Calculations on the band of the scissor of PH2 bonded to Si (one mode per cell) at the reacting site after the step PH3(g) → PH2* + H* (at an adatom and the nearest rest atom (bare Si and bare Si)) on clean Si(111)-2×2 with adatoms (simulation cell of 1.5 nm²) with GGA-PBEsol (remark: not checked against measurements; the product may have lower forms) yield an IR intensity per cell with the field normal to the surface of 0.8 km/mol. With r2SCAN+rVV10 on rescaled r2SCAN geometries, we obtain for a H interstitial (H<sub>i</sub>) in Ti<sub>2</sub>AlC (space group P6<sub>3</sub>/mmc, hexagonal) (in equilibrium with H<sub>2</sub> at 1 bar, compound phases excluded) (remark: not checked against measurements; beyond the dilute limit, so only a formal value) a log10 of the hydrogen solubility (atoms per host atom) at 100 °C of 0.3 and a log10 of the hydrogen solubility (atoms per host atom) at 400 °C of -1.4. With rev-vdW-DF2 on r2SCAN+rVV10 geometries, we obtain for Mg adatom on free-standing graphene with a hexavacancy (one six-membered ring missing) whose 6 rim atoms are replaced by O (remark: not checked against measurements) an E<sub>b</sub> for penetration through the sheet, from the landing site of 0.30 eV. Calculations on an O atom (bonded to C, and to 2 Hf of the surface) of intact adsorbed MeCHO on a-HfO<sub>2</sub> with OH coverage of 6.7 nm⁻² (adsorbed at an areal density of 0.84/nm²) with r2SCAN ΔSCF on r2SCAN+rVV10 geometries (remark: not checked against measurements; one small patch, and a learned potential made the glass; a bond of the surface opens) yield a core-level O 1s binding-energy shift (relative to O bonded to C in gaseous MeCHO) of -2.53 eV, an initial-state part of the O 1s shift (relative to O bonded to C in gaseous MeCHO) of -0.35 eV and a final-state (screening) part of the O 1s shift (relative to O bonded to C in gaseous MeCHO) of -2.18 eV. Calculations on gaseous MoF3 (name: molybdenum trifluoride) with ωB97X-D3(BJ) yield a q<sub>Hirshfeld</sub>(Mo) of 0.81 e, a Hirshfeld charge per F atom of -0.27 e, a Hirshfeld atomic spin population of molybdenum of 2.74 and a Hirshfeld ρ<sub>s</sub> per F atom of 0.09. With r2SCAN+rVV10//rev-vdW-DF2, we obtain for surface-bound CH<sub>2</sub>NCH on silicon-terminated TaSi<sub>2</sub>(10-12) (remark: the same calculation in rev-vdW-DF2 missed its lab check; the surface itself rearranges) a formation energy relative to CH<sub>4</sub>(g), NH<sub>3</sub>(g) and H<sub>2</sub>(g) of 2.23 eV. Calculations on wurtzite Al<sub>0.67</sub>Sc<sub>0.33</sub>N with 8.33% La on the cation sublattice ((0001) thin film under -2% biaxial strain, one quasirandom Al<sub>28</sub>Sc<sub>16</sub>La<sub>4</sub>N<sub>48</sub> supercell) with r2SCAN+rVV10 yield a mean Bader charge on Al atoms of 2.49 e, a mean Bader charge on Sc atoms of 1.87 e, a mean Bader charge on La atoms of 1.78 e and a mean Bader charge on N atoms of -2.22 e. Calculations on the gas-phase ion-pair formation e⁻ + Ru(allyl)Br(CO)2 → RuBr(CO)2⁻ + allyl⁺ + e⁻ with r2SCAN-D4//ωB97X-D3(BJ) (remark: not checked against measurements) yield a thermochemical threshold at 0 K of 7.78 eV. With r²SCAN, we obtain for Rh_i in amorphous Ta<sub>40</sub>W<sub>35</sub>Si<sub>25</sub> (geometry-optimized from the largest cavities, site average) (remark: a learned potential made the glass) a q<sub>Bader</sub>(Rh) at the lowest-barrier saddle point of -1.37 e, a volume assigned to rhodium by Bader partitioning at the transition state of the lowest-activation-energy hop of 18.1 Å³, a magnetic moment of Rh at the saddle point of the lowest-barrier hop of 0.0 Bohr magnetons and a closest-atom distance from Rh at the transition state of the lowest-barrier diffusion hop of 2.31 Å. Calculations on interstitial H (charge -1; 0.1 Å into the Si from the interface; nearest its centre are H at 0.0 Å, Si at 1.5 Å and O at 2.3 Å) in a stack of SiO<sub>2</sub>/Si(110) with PBEsol on HSE06 geometries (remark: atoms' shifts narrowly missed their lab check; one small model of the interface) yield a defect-induced initial-state O 1s core-level shift for one atom 3.5 Å from the defect center of -0.33 eV, a defect-induced initial-state Si 2p core-level shift for one atom 3.5 Å from the defect center of -0.36 eV, a defect-induced initial-state Si 2p core-level shift for one atom 3.8 Å from the defect center of -0.35 eV and a defect-induced initial-state Si 2p core-level shift for one atom 3.9 Å from the defect center of -0.40 eV. Calculations on the transition state of the gas-phase abstraction Cu(acac)2 + OH → Cu(CH3C(O)CHC(CH2)O)(acac) + H2O (triplet path; acac: acetylacetonate) with ωB97X-D3(BJ) yield a length of the breaking C–H bond of 1.24 Å, a Mayer bond order (MBO) of the C–H bond being broken of 0.64, an O···H separation in the nascent bond of 1.28 Å and a Mayer bond order between the bond-forming O and H atoms of 0.41. With HSE06 ΔSCF, we obtain for an O atom (bonded to 2 Si at 1.65 to 1.66 Å with an angle of 140°; 1.7 Å from the defect's centre; at the Si/SiO2 interface at the channel's lower face) at a Si dangling bond (backed by two Si and one O) (charge 0; spin moment 1 μB; 0.4 Å into the Si from the Si/SiO2 interface at the channel's lower face) in a stack of Si(001)/SiO<sub>2</sub>/HfO<sub>2</sub> structure with lanthanum incorporated in the gate dielectric (remark: atoms' shifts narrowly missed their lab check; one small model of the interface; the mean of any spin-split line) an O 1s binding energy shift with respect to the same atom without the defect of -0.08 eV.